Calculated properties

Task: estimate the one-shot HSE06 on r2SCAN+rVV10 orbitals and geometries result for a substrate-free TiO$_{2}$ film (tetragonal rutile, P42/mnm) with (110) orientation and 6 layers of cations (2×1 cell, bare, doped with 2 Ga for Ti and 1 O vacancy per 38 Å² cell, dopants in the second cation layer) (remark: the same calculation in r2SCAN+rVV10 missed its lab check).
Answer: segregation energy from the film's middle (negative if favorable) 0.042 eV per Ga